| compound | system | functional | remark | ΔE_TS relative to the clean surface (gas-phase reference for both) [eV] |
|---|---|---|---|---|
| the reaction Rh(EtCp)(chd)* → Rh(cyclo[CH2CHCHCHCHCH])(EtCp)* + H* on Rh(111) precovered with 7.6 O per nm² | 1.57 nm² cell, chd: 1,3-cyclohexadiene | r2SCAN+rVV10//rev-vdW-DF2 | the same calculation in rev-vdW-DF2 missed its lab check on clean surfaces' barriers; the layer has a lower arrangement that the search missed; counts from the reactant's rearranged layer; the top may be too high, as its layer is in a higher form than the reactant's; the search may have missed a lower arrangement of the layer; the slab's lower magnetic state isn't used; it binds differently on the clean surface | -0.15 |
| elementary step (CH3)3CNH2* ⟶ CH3C(CH2)(CH3)NH2* + H* on a Ru(0001) surface precovered with trimethylenemethane, C(CH2)3, at 2.9 nm⁻² | 1.02 nm² cell, tmm: trimethylenemethane | optB88-vdW//rev-vdW-DF2 | the same calculation in rev-vdW-DF2 missed its lab check on clean surfaces' barriers; it binds differently on the clean surface | 1.43 |